Computed values

Formula	Case	Method	Remark	Molecular adsorption energy (negative if bound) [eV]
clean W(110)	H2O adsorbed on a full inhibitor layer of CF3COOH (bound by CF3COOH → C2OF3* + O* + ½ H2; 3.4 per nm²), 1.48 nm² supercell	rev-vdW-DF2//r2SCAN+rVV10	r2SCAN+rVV10 missed its lab check on layers' densities and losses	-0.78
bare TiN(100)	bis(ethylcyclopentadienyl)ruthenium adsorbed on a full inhibitor layer of acetone (bound by acetone → C3H5O* + ½ H2; 3.4 per nm²), 1.78 nm² cell	optB88-vdW//r2SCAN+rVV10	not checked against measurements	-0.88
a-HfO₂ (6.7 OH/nm²)	tetraisopropoxohafnium adsorbed on a full inhibitor layer of aniline (bound by aniline + OH* → C6H6N* + H2O; 4.2 per nm²), 1.19 nm² supercell	rev-vdW-DF2//r2SCAN+rVV10	not checked against measurements; crowded by its periodic images; one patch of a glass that a learned potential made	-0.88
clean Cu(111)	bis(cyclopentadienyl)dimethylhafnium adsorbed on a full inhibitor layer of aniline (bound by aniline → C6H6N* + ½ H2; 5.4 per nm²), 1.48 nm² supercell	rev-vdW-DF2//r2SCAN+rVV10	not checked against measurements	-0.45
clean Ru(0001)	RuO4 adsorbed on a full inhibitor layer of benzenethiol (bound by PhSH → C6H5S* + ½ H2; 1.9 per nm²), 1.57 nm² supercell	r2SCAN+rVV10	not checked against measurements	-2.07
amorphous SiO2 with 4.1 F per nm²	(1-ethyl-1,4-cyclohexadiene)(ethylbenzene)ruthenium adsorbed, 1.45 nm² cell	optB88-vdW//r2SCAN+rVV10	not checked against measurements; crowded by its periodic images; one patch of a glass that a learned potential made; the slab has a lower form	-1.14
clean Mo(110)	MoF6 adsorbed on a full inhibitor layer of butylphosphonic acid (bound by BuPO3H2 → PC4H10O3* + ½ H2; 5.9 per nm²), 1.54 nm² supercell	rev-vdW-DF2//r2SCAN+rVV10	not checked against measurements; the adsorbed precursor is ionized, so this holds only at about one per cell	-1.30